First-principles data

| Formula | Symmetry | System | Theory | Result |
|---|---|---|---|---|
| Ti6Ni7Al16 | Fm-3m | Cd substituting for Al (12-fold site), 1 in 16 | r²SCAN | unit-cell edge length a 11.80 Å; ⟨d⟩ from the doped site to its 12 NNs 2.730 Å; relative change in volume per atom 1.657 % |
| Ga2In3P2Sb3 | C2, monoclinic | Si_Ga center, sublattice concentration 1/6 | r²SCAN | unit-cell edge length a 13.64 Å; unit-cell edge length b 6.153 Å; c lattice constant 9.594 Å; ⟨d⟩ from the doped site to its 4 NNs 2.535 Å; relative change in volume per atom 0.606 % |
| AlIr3V2 | P4/mmm, tetragonal | - | r²SCAN | unit-cell edge length a 2.801 Å; c lattice constant 10.40 Å |
| wurtz-stannite copper zinc silicon sulfide | - | Zr_Zn center, sublattice concentration 1/4 | HSE06 | unit-cell edge length a 7.488 Å; unit-cell edge length b 6.488 Å; c lattice constant 6.135 Å; ⟨d⟩ from the doped site to its 4 NNs 2.503 Å; relative change in volume per atom 1.660 % |
| Pb5Sn2S5Se2 | Cm | Ga substituting for Pb (site 1 of 5), 1 in 15 | r²SCAN | unit-cell edge length a 7.297 Å; unit-cell edge length b 4.217 Å; c lattice constant 24.36 Å; relative change in volume per atom -0.665 % |
| GeSb2Te4 | R3m | Cl substituting for Te (next to 6 Sb), 1 in 28 | r2SCAN+rVV10 | unit-cell edge length a 4.230 Å; c lattice constant 42.73 Å; ⟨d⟩ from the doped site to its 6 NNs 3.211 Å; relative change in volume per atom -0.182 % |
| magnesium hexafluorotitanate | Fm-3m, cubic | Au_Mg center, sublattice concentration 1/8 | r²SCAN | unit-cell edge length a 7.513 Å; ⟨d⟩ from the doped site to its 6 NNs 2.220 Å; relative change in volume per atom -6.830 % |
| Cr2SrBa2O8 | R3m, rhombohedral | F_O center (site 1 of 4), sublattice concentration 1/16 | r²SCAN | unit-cell edge length a 5.711 Å; c lattice constant 20.94 Å; d_avg (doped site to nearest atom) 1.895 Å; relative change in volume per atom 0.991 % |